DFT results

According to r2SCAN+rVV10, NaC$_{6}$O$_{2}$Br$_{4}$ in P2$_{1}$/c has a mean vibrational frequency of 514 cm^-1, a Debye temperature θ$_{D}$ from the average phonon frequency of 986 K, a largest phonon band gap of 138 cm^-1, a ZPE of 95.6 meV/atom and a constant-volume specific heat capacity at 298 K of 0.475 J/(g K). According to r2SCAN+rVV10, ZnSnAs$_{2}$ in R3m has an average Zn vibrational frequency ω$_{av}$ of 147 cm^-1, an average Sn vibrational frequency ω$_{av}$ of 133 cm^-1 and an average As vibrational frequency ω$_{av}$ of 169 cm^-1. According to r2SCAN+rVV10, TeO3 in C2/m has an average Te vibrational frequency ω$_{av}$ of 246 cm^-1 and an average O vibrational frequency ω$_{av}$ of 484 cm^-1. At the r2SCAN+U level, Mg$_{2}$NiO$_{4}$ in Imma shows an average Mg vibrational frequency ω$_{av}$ of 360 cm^-1, an average Ni vibrational frequency ω$_{av}$ of 355 cm^-1 and an average O vibrational frequency ω$_{av}$ of 485 cm^-1. At the DFT-r2SCAN level, Ba2BN2F in Pnma shows an average Ba vibrational frequency ω$_{av}$ of 96 cm^-1, an average B vibrational frequency ω$_{av}$ of 769 cm^-1, an average N vibrational frequency ω$_{av}$ of 447 cm^-1 and an average F vibrational frequency ω$_{av}$ of 220 cm^-1. At the DFT-r2SCAN level, RbSm$_{2}$CuS$_{4}$ in Cmcm shows an average Rb vibrational frequency ω$_{av}$ of 84 cm^-1, an average Sm vibrational frequency ω$_{av}$ of 109 cm^-1, an average Cu vibrational frequency ω$_{av}$ of 112 cm^-1 and an average S vibrational frequency ω$_{av}$ of 228 cm^-1. At the DFT-r2SCAN level, SrCuP in P6$_{3}$/mmc shows an average Sr vibrational frequency ω$_{av}$ of 121 cm^-1, an average Cu vibrational frequency ω$_{av}$ of 140 cm^-1 and an average P vibrational frequency ω$_{av}$ of 245 cm^-1. At the DFT-r2SCAN level, BiScO$_{3}$ in P2$_{1}$/c shows an average Bi vibrational frequency ω$_{av}$ of 104 cm^-1, an average Sc vibrational frequency ω$_{av}$ of 275 cm^-1 and an average O vibrational frequency ω$_{av}$ of 385 cm^-1. At the DFT-r2SCAN level, La$_{3}$BO$_{3}$N$_{2}$ in Pnma shows an average La vibrational frequency ω$_{av}$ of 137 cm^-1, an average B vibrational frequency ω$_{av}$ of 821 cm^-1, an average O vibrational frequency ω$_{av}$ of 358 cm^-1 and an average N vibrational frequency ω$_{av}$ of 480 cm^-1. At the DFT-r2SCAN level, CaRh$_{2}$Ge$_{2}$ in I4/mmm shows an average Ca vibrational frequency ω$_{av}$ of 160 cm^-1, an average Rh vibrational frequency ω$_{av}$ of 170 cm^-1 and an average Ge vibrational frequency ω$_{av}$ of 193 cm^-1. According to r2SCAN+rVV10, ZnS$_{2}$O$_{6}$·6H$_{2}$O in P$\bar{1}$ has an average Zn vibrational frequency ω$_{av}$ of 161 cm^-1, an average H vibrational frequency ω$_{av}$ of 1682 cm^-1, an average S vibrational frequency ω$_{av}$ of 637 cm^-1 and an average O vibrational frequency ω$_{av}$ of 435 cm^-1. According to DFT-r2SCAN, RhTaO$_{4}$ in I4$_{1}$md has an average Rh vibrational frequency ω$_{av}$ of 251 cm^-1, an average Ta vibrational frequency ω$_{av}$ of 164 cm^-1 and an average O vibrational frequency ω$_{av}$ of 484 cm^-1. At the r2SCAN+rVV10 level, BaCaZnP$_{2}$ in Cmc2$_{1}$ shows an average Ba vibrational frequency ω$_{av}$ of 88 cm^-1, an average Ca vibrational frequency ω$_{av}$ of 166 cm^-1, an average Zn vibrational frequency ω$_{av}$ of 145 cm^-1 and an average P vibrational frequency ω$_{av}$ of 228 cm^-1. At the DFT-r2SCAN level, V$_{2}$Co$_{2}$GaSb in I$\bar{4}$2d shows an average V vibrational frequency ω$_{av}$ of 239 cm^-1, an average Co vibrational frequency ω$_{av}$ of 242 cm^-1, an average Ga vibrational frequency ω$_{av}$ of 189 cm^-1 and an average Sb vibrational frequency ω$_{av}$ of 171 cm^-1. At the DFT-r2SCAN level, Sr$_{2}$Pt$_{3}$O$_{9}$ in I23 shows an average Sr vibrational frequency ω$_{av}$ of 117 cm^-1, an average Pt vibrational frequency ω$_{av}$ of 200 cm^-1 and an average O vibrational frequency ω$_{av}$ of 464 cm^-1. According to DFT-r2SCAN, KAuO in I4/mmm has an average K vibrational frequency ω$_{av}$ of 132 cm^-1, an average Au vibrational frequency ω$_{av}$ of 94 cm^-1 and an average O vibrational frequency ω$_{av}$ of 415 cm^-1.